Calculated properties

Formula; Case; Theory; Density of states N(E) averaged over approximately EF ± 0.4 eV [states/eV per atom]
romarchite (tin monoxide); nitrogen dopant on an oxygen site (NO), 12.5% N doping; LDA; 0.116